SrCa5Sb4 (C2/m) by r2SCAN+rVV10 shifted to the HSE06 gap -> refractive index at long wavelengths 2.90, electronic permittivity 8.43, refractive index at 589 nm 3.53, birefringence at long wavelengths 0.152, birefringence at 589 nm 0.404, onset of direct absorption at 1 per μm 1.44 eV